gaseous Zr(MeCp)2, name: bis(methylcyclopentadienyl)zirconium by G0W0@ωB97X-D3(BJ)//ωB97X-D3(BJ) (remark: not checked against measurements) → binding energy of occupied level 1 (counted from the highest, with levels of like energy grouped) 5.1 eV, binding energy of occupied level 2 (counted from the highest, with levels of like energy grouped) 5.1 eV, binding energy of occupied level 3 (counted from the highest, with levels of like energy grouped) 8.1 eV, binding energy of occupied level 4 (counted from the highest, with levels of like energy grouped) 8.3 eV, binding energy of occupied level 5 (counted from the highest, with levels of like energy grouped) 8.6 eV, binding energy of occupied level 6 (counted from the highest, with levels of like energy grouped) 8.8 eV
gaseous FeBr2(CO)2, name: dibromodicarbonyliron by G0W0@ωB97X-D3(BJ)//ωB97X-D3(BJ) (remark: not checked against measurements) → binding energy of occupied level 1 (counted from the highest, with levels of like energy grouped) 9.6 eV, binding energy of occupied level 2 (counted from the highest, with levels of like energy grouped) 9.8 eV, binding energy of occupied level 3 (counted from the highest, with levels of like energy grouped) 9.9 eV, binding energy of occupied level 4 (counted from the highest, with levels of like energy grouped) 10.0 eV, binding energy of occupied level 5 (counted from the highest, with levels of like energy grouped) 10.2 eV, binding energy of occupied level 6 (counted from the highest, with levels of like energy grouped) 10.2 eV
gaseous InH2(NMe2), name: (dimethylamido)dihydridoindium by G0W0@ωB97X-D3(BJ)//ωB97X-D3(BJ) → binding energy of occupied level 1 (counted from the highest, with levels of like energy grouped) 8.1 eV
gaseous Pt(MeCp)Me, name: methyl(methylcyclopentadienyl)platinum by G0W0@ωB97X-D3(BJ)//ωB97X-D3(BJ) (remark: not checked against measurements; a ground state's spin is unsure) → binding energy of occupied level 1 (counted from the highest, with levels of like energy grouped) 7.4 eV, binding energy of occupied level 2 (counted from the highest, with levels of like energy grouped) 8.2 eV, binding energy of occupied level 3 (counted from the highest, with levels of like energy grouped) 8.6 eV, binding energy of occupied level 4 (counted from the highest, with levels of like energy grouped) 9.0 eV, binding energy of occupied level 5 (counted from the highest, with levels of like energy grouped) 9.6 eV, binding energy of occupied level 6 (counted from the highest, with levels of like energy grouped) 10.0 eV